RbCoTiSe3 [#11] by r²SCAN -> effective mass of holes in the [101] direction 1.5 m0, b-axis hole effective mass 1.8 m0
phenacite-type LiZnAsO4 by r2SCAN + SOC -> magnitude of the valence-band spin splitting 0.00 meV, spin splitting of the conduction band 0.00 meV
rhombohedral DyOF by HSE06 (remark: 4f levels left out) -> theoretical lowest direct bandgap 6.66 eV
Ba2Ca2BiSbO [#107] by r2SCAN+rVV10 shifted to the HSE06 gap -> long-wavelength refractive index 2.91, clamped-ion dielectric permittivity ε(∞) 8.44, optical constant n at 589 nm 3.21, long-wavelength Δn 0.236, double refraction for 589 nm light 0.117, energy at which direct absorption first reaches 1 per micrometre 0.90 eV